Within optB88-vdW//rev-vdW-DF2, the CH3OH + I → CH3O + HI reaction with all species adsorbed on Mo(110) (remark: not checked against measurements) is found to have a ΔE_rxn (species adsorbed separately) of 0.85 eV.

Within RPBE//rev-vdW-DF2, the reaction Ti(N(CH3)2)* + H* → Ti* + HN(CH3)2* on Si/Ti-terminated C54-TiSi2(131) (axes a < b < c) (remark: this method puts whole depositions too far uphill) is found to have a ΔE_rxn (species adsorbed separately) of 0.20 eV.

The reaction AlMe3 → C3H8Al* + H* (by C-H scission; AlMe3 = trimethylaluminium) at a full inhibitor layer of butanethiol (bound by BuSH → C4H9S* + ½ H2; 5.7 per nm²) on clean Ru(0001) (1.57 nm² cell) was studied in rev-vdW-DF2//r2SCAN+rVV10 (remark: not checked against measurements; other bonds change too; the inhibitors move aside, over an unknown barrier), where its ΔEr for forming the adsorbed products from the non-interacting reactants equals 0.47 eV.

The reaction RuEt(CO)2* + H2 → RuH(CO)2* + C2H6 (with further changes of bonds) on Si(100)-(2×1), with one H on each dimer atom, carrying the product of Si-H* + RuCpEt(CO)2 → Si-RuEt(CO)2* + CpH (1.18 nm² cell) was studied in r2SCAN+rVV10 (remark: not checked against measurements; other bonds change too), where its ΔEr for forming the adsorbed products from the non-interacting reactants equals -0.92 eV, its ΔE_rxn (separated reactants → separated products) equals -0.68 eV and its by-product desorption energy equals 0.24 eV.